Q: What does DFT-PBEsol give for potassium thallium aluminum fluoride (KTlAl2F8) (Cmmm)?
A: The hole mass (harmonic mean over directions) is 1.443 m_e.